DD-PBE0 on HSE06 geometries predicts that Sn on Hf's site next to interstitial Cu in monoclinic HfO2 (space group P21/c) (charge +2, spin 1/2, about C1 symmetry, nucleus: Cu with 4 O at 1.90 to 1.93 Å, 1 Sn at 2.53 Å and 1 Hf at 2.56 Å, part of the defect and with the most spin) (remark: transition-metal guests' couplings missed their lab check; much of the isotropic part may be the PAW potential's error; the orbital term is left out, and may be large) has an isotropic ⁶³Cu HFCC of -357 MHz.